First-principles data

| Crystal | Symmetry | System | Theory | Remark | Result |
|---|---|---|---|---|---|
| Mg₂In₇ (10-10) | P-31m | 10.3 Å film | HSE06 | - | calculated band gap 0.0 eV |
| Zr₂IrP (001) | P2₁/m | 21.2 Å film | HSE06 | doubtful: it includes the strain energy of another functional's geometry | surface formation energy 1.9 J/m² |
| In₇GaTe₄Se₄ | Pm | Bi_Te center (site 1 of 4), 1 in 8 | r²SCAN+D3(BJ) | - | a 7.136 Å; cell length b 4.111 Å; lattice parameter c 17.51 Å; mean distance between the dopant and its 3 nearest neighbours 2.914 Å; volumetric strain based on volume per atom -0.139 % |
| Ba₄Au₃ | C2/m | - | HISS | - | volume per atom 44 Å3/atom |
| fcc Ir (311) | Fm-3m | 10.4 Å film | r2SCAN | - | surface formation energy 3.1 J/m² |
| HfNb₃Mo₂N₆ | P3m1 | Cr_Mo center (site 2 of 2), 1 in 8 | r2SCAN | - | mean density of states in a window of roughly ±0.4 eV centred on EF 0.329 states/eV per atom; spin polarization ratio near the Fermi energy 3.03 %; total magnetization of the cell 2.244 μ_B; max. atomic spin moment ms 2.512 μ_B |
| Hf2TaAu | P4/mmm | neutral Ta vacancy, 32-atom cell | r2SCAN | - | mean density of states in a window of roughly ±0.4 eV centred on EF 0.831 states/eV per atom |
| ZrTiPd₂Cu₂In₂ | P-4m2 | Pb_In center (14-fold site), 1 in 8 | OFR2 | - | mean density of states in a window of roughly ±0.4 eV centred on EF 0.422 states/eV per atom |
| Hf₂ZnC | P2₁/m | neutral Hfᵢ center, 32-atom cell, from the pure elements | BEEF-vdW | doubtful: it includes the strain energy of another functional's geometry | energy of formation 2.8 eV |
| GeS | Amm2 | Sb substituting for Ge (4-fold site), 1 in 12 | LDA | doubtful: it includes the strain energy of another functional's geometry | substitution energy E_sub 0.4 eV |
| Cs₂CuAuI₆ | I4/mmm | neutral V_I center (6-fold site), 30-atom cell, from the pure elements | PBEsol | - | energy of formation 1.1 eV |
| BaSrAl₂ | Cmcm | - | PBEsol | - | E_f -0.2 eV atom⁻¹ |
| MgAgCl₃ (10-10) | P-31m | 17.0 Å film | PBEsol | - | electron affinity 4.0 eV |
| Ti₃FeRu₅Si₃ | Imm2 | - | r2SCAN | - | arithmetic mean of the Voigt and Reuss shear moduli 148.9 GPa; polycrystalline Young's modulus (Hill) 375.5 GPa; alloy formation enthalpy from the Fm-3m parent compounds TiFe₂Si and TiRu₂Si 18.61 meV per atom; ν_VRH 0.261; longitudinal sound velocity vl (polycrystalline) 7.387 km/s; vt (polycrystal) 4.202 km/s |
| Sc5Zn4Al | P4/mmm | (101) surface, 9.7 Å film | r²SCAN+rVV10 | - | calculated band gap 0.0 eV |
| Hf₂ZrRhAu₂Al₃ | Amm2 | - | r²SCAN+SOC | doubtful: it includes the strain energy of another functional's geometry | E_f -0.8 eV atom⁻¹ |
| Ag₂In₂Te₃S | C2 | - | r2SCAN | - | mean interatomic distance between tellurium and its 4 nearest neighbouring atoms 2.808 Å; mean interatomic distance between sulfur and its 4 nearest neighbouring atoms 2.536 Å |
| Sr₃Ga₄ | Immm | - | WC | - | mean density of states in a window of roughly ±0.2 eV centred on EF 0.641 states/eV per atom |
| Fe₁₁Si₅ | Pm-3m | Sb_Fe center (next to 8 Fe), 1 in 22 | PBEsol+DMFT | - | maximum dynamically screened moment of a d shell in the paramagnetic state 2.409 μ_B; instantaneous d-shell moment (maximum over sites) 2.650 μ_B |
| Hf₂TiNbN₄ | I-4m2 | neutral V_N center (next to 3 Hf, 1 Nb and 2 Ti), 32-atom cell, from the pure elements | r2SCAN | doubtful | energy of formation 3.0 eV |
| Tl₂Ga₂S₃Se | Pm | - | PBEsol | - | volume per atom 23 Å3/atom |
| Ta₂VRh | P4₂/mmc | W_Ta center, 1 in 16 | optB88-vdW | - | mean density of states in a window of roughly ±0.4 eV centred on EF 0.953 states/eV per atom |
| Ta3WO6 | R3 | Nb substituting for Ta (site 3 of 3), 1 in 12 | HSE06 | doubtful: the cells may differ in a second way, such as a distortion that only some of them made, so their differences needn't come from the stated change | mean density of states in a window of roughly ±0.4 eV centred on EF 0.101 states/eV per atom |
| YbNiC₂ | Amm2 | - | PBEsol | - | a 3.495 Å; cell length b 4.484 Å; lattice parameter c 5.919 Å; calculated density 9.157 g/cc; average distance from each atom to its closest neighbor 1.807 Å |